Calculated properties

According to CAM-B3LYP, C10CdMn2O10 (space group P-1) has a theoretical band gap E_g of 6.95 eV.
At the PBEsol+DMFT level, TiNiSi-type MnCoSi shows a theoretical band gap E_g of 0.00 eV.
According to sX-LDA, wurtzite CdS (space group P63mc) (+3% shear strain between [0001] and [11-20]) has a theoretical band gap E_g of 1.72 eV. In experiments on unstrained CdS (wurtzite, P63mc), the band gap is 2.5 eV.
At the DFT-LDA level, monoclinic C30H10F6N2O4S2 (space group P21/c) (at p = 4 GPa) shows a theoretical band gap E_g of 0.55 eV.
According to HSE06 hybrid DFT, tetragonal Ba2ScFeO6 (space group P4/mmm) (magnetic configuration: parallel) has a theoretical band gap E_g of 0.00 eV.
According to HSE06 hybrid DFT, InGaAlSb3 (space group Pm) has a theoretical band gap E_g of 0.00 eV.
At the HSE06 hybrid DFT level, hexagonal PtPd15 (space group P-6m2) shows a theoretical band gap E_g of 0.00 eV.
According to DFT-LDA, tetragonal BaSnCl4 (space group P4/mmm) has a theoretical band gap E_g of 2.27 eV.
At the HSE06 hybrid DFT level, orthorhombic MoSnTe4 (space group Cmc21) shows a theoretical band gap E_g of 0.00 eV.
At the SCAN0 level, trigonal BaPtTeS6 (space group P312) shows a theoretical band gap E_g of 2.20 eV.
According to HSE06 hybrid DFT, orthorhombic In4P2BiSb (space group Pmm2) (uniaxially strained by -0.5% along [100]) has a theoretical band gap E_g of 0.00 eV.
According to HSE06 hybrid DFT, HfMgTi2Bi2 (space group I4mm) has a theoretical band gap E_g of 0.00 eV.
According to HSE06 hybrid DFT, monoclinic Ca4Bi4O8IBr3 (space group Cm) (biaxially strained by -1.5% in the (010) plane, cell otherwise fixed) has a theoretical band gap E_g of 4.10 eV.
According to vdW-DF3-opt2, monoclinic BaPbIn4O8 (space group Pm) has a theoretical band gap E_g of 2.08 eV.
According to HSE06 hybrid DFT, tetragonal Pb2RuTaO6 (space group P4/mmm) (at p = 15 GPa) has a theoretical band gap E_g of 0.00 eV.
According to vdW-DF-C09, cubic cesium hydride (CsH) (space group Pm-3m) ((111) biaxial strain, ε = +2%) has a theoretical band gap E_g of 2.69 eV. Experiment gives CsH (Fm-3m) a band gap of 4.4 eV (at zero pressure).
According to r2SCAN meta-GGA, monoclinic BaAg2SiS3Se (space group Cm) has a theoretical band gap E_g of 1.25 eV.
According to r2SCAN+D3(BJ)-ATM, orthorhombic ordered ZrI2.5Br0.5 (space group Amm2) has a theoretical band gap E_g of 0.18 eV.
According to DD-RSH-CAM, tetragonal CaMgGe2P4 (space group I-4) has a theoretical band gap E_g of 1.66 eV.
According to TM, trigonal HfMn3Ga8 (space group P3m1) (at p = 1.5 GPa) has a theoretical band gap E_g of 0.00 eV.
According to rev-vdW-DF2, Mg2Au2Ga (space group Fdd2) has a theoretical band gap E_g of 0.00 eV.
According to HSE06 hybrid DFT, cubic copper nitride (Cu3N) (space group Pm-3m) (biaxially strained by +1.6% in the (110) plane, cell otherwise fixed) has a theoretical band gap E_g of 0.99 eV. Measurements on unstrained Cu3N (anti-ReO3, Pm-3m) find an optical gap of 1.92 eV (UV-vis absorption).
At the rev-vdW-DF2 level, monoclinic WInOCl4 (space group C2/m) shows a theoretical band gap E_g of 0.00 eV.
At the r2SCAN+D3(BJ)-ATM level, Sc3Ru2Ga (space group P4/mmm) (+2% biaxial strain in the (001) plane, other dimensions held) shows a theoretical band gap E_g of 0.00 eV.